DFT results

Compound & Space group & Case & Functional & Remark & E$_f$ [eV atom⁻¹] \\
\hline
yttrium lutetium bismuth oxide YLuBi$_2$O$_8$ & P-1, #2 & 2 + 2 superlattice & r2SCAN & - & -2.19 \\
Ti$_6$SnPb intermetallic & Pm-3, #200 & 1 + 1 superlattice & rMS-RPBEl & doubtful: it includes the strain energy of another functional's geometry & -0.23 \\